According to DFT (r2SCAN), La3BiCu2O8 (#99) has a bulk elastic modulus of 136 GPa.
According to r2SCAN+rVV10, Cs2PaS3 (Cmcm) has a m_h* along c of 8.5 m_e.
At the DFT (r2SCAN) level, ScZr2AlN (P4/mmm) shows an electronic density of states at the Fermi level N(E_F) of 0.63 per eV per atom.
According to DFT (r2SCAN), NaGaSiO4 (#173) has an energy separation between the two highest valence bands of 0.00 eV.